Computed values

With LDA, we obtain for Lu on the W site in 2H-WS2 [P6_3/mmc, No. 194] (on 1 of 8 sublattice sites) (remark: doubtful: it includes the strain energy of another functional's geometry) an energy of substitution of 1.17 eV.
With r2SCAN, we obtain for the (10-11) surface of AgRu2Y4 [R-3m, No. 166] (8.2 Å thick film) a surface energy of 1.10 J m⁻².
With PBEsol, we obtain for Ag3Cs3As2 [R-3m, No. 166] a cell volume per atom of 31.8 Å^3/atom.
Calculations on H substituting for F (7-fold site) in SrAg6F8 [R-3] (1 in 16) with HSE06 yield a calculated largest spacing between adjacent energy levels near the Fermi level of 2.789 eV and a calculated highest occupied to lowest unoccupied eigenvalue gap of 2.789 eV.
With rev-vdW-DF2, we obtain for Se substituting for P (site 3 of 4) in Hf4Ni3P8 [P-4m2] (12.5% Se) a D(E) averaged from about 0.4 eV below to about 0.4 eV above EF of 0.400 states/eV per atom.
With r2SCAN, we obtain for the (001) surface of HfCs2Cl4Br2 [C2/m, No. 12] (12.2 Å thick film) a valence band maximum below the vacuum level of 6.75 eV.
With HSE06, we obtain for RaFAt [P4/nmm] an E_form of -3.05 eV atom⁻¹.
Calculations on Be on the Mg site in Bi2CdMgLi2 [P-4m2, No. 115] (on 1 of 4 sublattice sites) with HSE06 yield a calculated largest spacing between adjacent energy levels near the Fermi level of 0.309 eV and a calculated highest occupied to lowest unoccupied eigenvalue gap of 0.309 eV.
With optPBE-vdW, we obtain for N on the C site (site 2 of 2) in β-Nb2C (on 1 of 9 sublattice sites) a D(E) averaged from about 0.4 eV below to about 0.4 eV above EF of 0.472 states/eV per atom.
With BEEF-vdW, we obtain for IrSc6Te2 [P-62m, No. 189] a D(E) averaged from about 0.4 eV below to about 0.4 eV above EF of 1.067 states/eV per atom.
With HSE06, we obtain for the (11-20) surface of AlInAs2 [P3m1, No. 156] (4.1 Å thick film) a surface energy of 0.48 J m⁻².
With HSE06, we obtain for La on the Ti site in cubic Laves phase Co2Ti (on 1 of 8 sublattice sites) a D(E) averaged from about 0.4 eV below to about 0.4 eV above EF of 0.845 states/eV per atom.